Calculated properties

MnFeCo3PtNi2 in P2/m
functional: AM05
remark: doubtful: it includes the strain energy of another functional's geometry
ΔE_mix vs. Cmmm Fe2Co3PtNi2 and Cmmm Mn2Co3PtNi2: 3.156 meV atom⁻¹